Computed values

MnAu12Ag3 in P4/mmm | r²SCAN | spin polarization near the Fermi level: -7.21 % | largest atomic spin magnetic moment: 4.460 μB